First-principles data

[r²SCAN] amorphous InGaZnO₄ generated with a cooling rate of 3 K/ps, O atom (bonded to 3 In and 1 Zn; 3.77 Å from the defect) at an O vacancy holding one H (charge +1; as H on metal; the missing O was bonded to 2 Ga and 1 Zn; nearest metals Ga at 1.8 Å, Ga at 2.0 Å, Zn at 2.7 Å, Zn at 2.9 Å and Zn at 3.2 Å) (remark: not checked against measurements; a learned potential made the glass; without the cell's charged background, about 0.2 eV higher per unit of positive charge; with the core hole its sign may differ): O 1s BE shift (initial state only) vs. mean O BE of the defect-free film = 0.49 eV, defect-induced initial-state shift in the O 1s binding energy of the same atom = 0.04 eV
[r²SCAN] amorphous In-Ga-Zn oxide (In:Ga:Zn = 1:3:6), O atom (neighbours Ga at 1.85 Å (which has 4 O), Zn at 1.93 Å (4 O), Zn at 1.99 Å (4 O), Zn at 2.13 Å (4 O)), defect-free, quenched sample 4 (remark: not checked against measurements; a learned potential made the glass): O 1s BE shift (initial state only) vs. mean O BE of the defect-free film = 0.23 eV